CuGe2SiSr (space group I4mm, no. 107) | SevenNet-0 (machine-learned potential) | ΔE_f -0.33 eV per atom
MoTa7 (space group Cmmm, no. 65) | LDA (VWN) | N(E) within ~0.2 eV of E_F 1.196 states/eV per atom
CaMg2S3 (space group P-3m1, no. 164) | DFT (PBEsol) | ΔE_f -1.72 eV per atom
CoGe2Hf2Zn (space group P3m1, no. 156) | DFT (r2SCAN) | ΔE_f -0.45 eV per atom
CGe3Pb4 (space group P-4m2, no. 115) | DFT (r2SCAN) | cell volume per atom 28.3 Å³/atom
La2Ag2O5 (space group C2/m), at 4 GPa | DFT (r2SCAN) | cell parameter a 12.84 angstrom | b 4.211 angstrom | lattice constant c 5.175 angstrom | ρ_calc 7.235 g/cm³ | ⟨d_NN⟩ 2.145 angstrom | minimum first-shell distance around Ag 2.071 angstrom
AlAsGa3PSb2 (space group Pm, no. 6) | PET-MAD-S 1.6 (machine-learned potential) | ΔE_f -0.36 eV per atom
CN3V2Zr2 (space group Cmmm, no. 65) | hybrid DFT (HSE06) | lowest Γ-point phonon frequency excluding acoustic modes (imaginary reported as negative) 107.3 cm-1
In2Al3As3P2 (space group Imm2), at 6 GPa | r²SCAN+D3(BJ) | calculated bandgap energy 1.47 eV
HgSeSn (space group Cmme, no. 67), under biaxial strain of -2% in the (001) plane | DFT (r2SCAN) | N(E) within ~0.2 eV of E_F 0.138 states/eV per atom
Cu2PdPt (space group Fm-3m, no. 225) | EAM (force field) (remark: without LO-TO splitting) | highest phonon wavenumber at q = 0 (without LO–TO splitting) 216 cm-1
In2PSb (space group Cm, no. 8) | SevenNet-l3i5 (machine-learned potential) | speed of sound (shear waves, polycrystal) 2.017 km/s | Θ_D (elastic) 212.9 K